Simulation summary

formula & symmetry & case & functional & result \\
\hline
Cu(NO3)2 & P-1 & - & r2SCAN+rVV10 & layer net moment 1 μB per formula unit; layer thickness between outermost nuclei 2.58 Å; layer spacing in the crystal 4.94 Å; shortest contact between layers 2.82 Å \\
Cd4Te3Se & Pmm2 & (001) surface, ending in half a plane of Cd over 2 Te, from the bulk band edges & HSE06 & electron affinity 4.1 eV \\
B2 YIr(100) surface & - & top layer a half layer of Ir, then Y & r²SCAN & surface energy 1.7 J/m2 \\
Cu₆Zn₃Sn₃Se₄S₈(201̄) surface & Cm & top layer Cu₂SeS (out of Cu₆Se₄S₂), then Zn₃Sn₃S₆, from the bulk band edges & HSE06 & electron affinity 4.8 eV \\